magnesium sulphide (P6₃mc, hexagonal), initial structure: P63mc / DFT (r2SCAN) / Voigt–Reuss–Hill shear modulus 21.50 GPa / VRH-averaged elastic modulus E 57.73 GPa / second-order elastic constant C11 92.42 GPa / second-order elastic constant C12 51.62 GPa / second-order elastic constant C13 40.14 GPa
Mg2Zn4Se5Te (Cm), +2% biaxial strain in the (100) plane, other dimensions held / PET-OMAD-S (machine-learned potential) / E_strain 7.329 meV per atom / direction-averaged in-plane stress σip (positive for tension) 2.286 GPa
Ga₄CoRhSc₂ (Amm2, orthorhombic) / DFT (LDA) (remark: doubtful: it includes the strain energy of another functional's geometry) / formation energy per atom -0.69 eV atom⁻¹
Sc₄SrCdO₈ (P-31m, trigonal) / DFT (r2SCAN) / average volume per atom 16.4 Å³/atom
Sc₄P₃Bi (Pm-3m, cubic) / MACE-MPA-0 (machine-learned potential) / aggregate compressional wave velocity VP 5.742 km s⁻¹ / shear sound speed (polycrystalline) 3.395 km s⁻¹ / Debye temperature from elastic constants 406.4 K
NaScBi2O6 (R3) / DFT (PBEsol) / lowest optical-branch frequency at the BZ center (negative for an imaginary mode) 114.9 cm-1
Pt₃Mn (P6₃/mmc, hexagonal) / DFT (r2SCAN) / total magnetic moment per atom 1.18 μ_B/atom [measured: Pt3Mn (Cu3Au type, Pm-3m): saturation moment per atom = 1.03 μB (77 K)]
BaSrSc2F10 (C2) / EV93 (remark: doubtful) / average electron effective mass 6.19 m0
rocksalt vanadium mononitride, 12 GPa / hybrid DFT (HSE06) / N(E) within ~0.2 eV of EF 0.586 states/eV per atom / mean magnitude of the group velocity on the Fermi surface 6.361 10⁵ m/s
ThSi2-type yttrium disilicide, (001) plane strained biaxially by +2.4% / DFT (r2SCAN) / unit cell dimension a 4.072 Å / c lattice constant 13.94 Å / D_calc 4.169 g/cm3 / mean nearest-neighbor separation 2.584 Å / distance from silicon to the closest atom in its first coordination shell 2.335 Å / longest Si–X distance (X = first-shell neighbor) 2.342 Å [measured: unstrained YSi2 (alpha-ThSi2 type, I41/amd): a = 4.04, c = 13.42 Å; unstrained YSi2 (tetragonal, I41/amd): density = 4.39 g/cm³ (theoretical density)]
FeLaBaSbO₆ (Cm, monoclinic) / DFT (r2SCAN) / formation energy per atom -2.52 eV atom⁻¹
CsCl-type TiNi, 4 GPa / TPSS / R at 589 nm 34.33 % / index of refraction n for 589 nm light 3.141 / k at 589 nm 1.408 / index of refraction n for 193 nm light 0.819 / k at 193 nm 1.927
K2CaPbI6 (Fm-3m) / MGGAC / lowest photon energy hν with α ≥ 10 μm⁻¹ 4.201 eV / R at 589 nm 9.829 % / index of refraction n for 589 nm light 1.913 / k at 589 nm 0.000 / index of refraction n for 193 nm light 1.193 / k at 193 nm 1.086
Cu10AlIn (P-62m), +1% biaxial strain in the (0001) plane / PET-OMat-S (machine-learned potential) / average volume per atom 13.0 Å³/atom
Ti4ZrTe10 (P-3m1) / rev-vdW-DF2 / average volume per atom 27.1 Å³/atom
U2RhTl8 (P4/mmm) / rev-vdW-DF2 / total magnetic moment per atom 0.41 μ_B/atom